Sr2HfSnO6 [I4/m] (-3% uniaxial strain along [110], other dimensions held) was studied in PBE0@PBE, where its calculated band gap equals 6.64 eV.
Within PBEsol, Mn6CuAl [P4/mmm] (on the lattice of Ni6CuAl) (remark: doubtful) is found to have a mean distance to the nearest neighbour of 2.445 Å and a mean distance from the Mn site to its 12 nearest neighbours of 2.477 Å.
PdCo [R-3m] was studied in PBE (remark: not the ground state), where its volume equals 13.4 Å³ per atom.
In3GaTeSe3 [P3m1] was studied in r2SCAN, where its mean electron effective mass equals 0.11 electron masses.